| Compound | System | Theory | Remark | Total spin magnetization in charge state +3 [Bohr magnetons] | Nearest-neighbour distance of the H atom (H–O), q = +3 [angstrom] | IAO charge of the H atom, charge state +3 [e] |
|---|---|---|---|---|---|---|
| V_O + H near the interface of amorphous SiO2 on beta-Ga2O3(-201) | site 1.0 Å deep in the β-Ga2O3 layer from interface 1 | HSE06 | one site in one model; the passivant doesn't stay bonded at the defect; its depth differs with its charge | 0.00 | 0.983 | 0.37 |